r2SCAN+rVV10 gives Ruddlesden-Popper Ba4Hf3O10 ((001) film at +2% biaxial strain, space group I4/mmm) (remark: not checked against measurements; functionals give different space groups) an effective coordination number of Hf of 6, a largest displacement of Hf from its ideal site of 0.04 Å and a largest displacement of O from its ideal site of 0.04 Å.

r2SCAN+rVV10 predicts that a surface Ni atom (bonded to 4 Si, and to N of the adsorbate; 0.3 Å above the adsorbate-free surface's top heavy atom) beside reacted Ta(NMe2)5 (split into C8H24N4Ta (on Ni and Si) and C2H6N (on Ni and Si)) on pristine NiSi(010) in the Pnma setting with b as the smallest lattice parameter (at a coverage of 0.44/nm²) (remark: the thin slab distorts; the surface is metastable, as it has a lower form; other products may be lower) has a shortest bond length Ni-Si of 2.23 Å, a longest bond length Ni-Si of 2.32 Å and a bond length Ni-N (to the adsorbate) of 2.15 Å.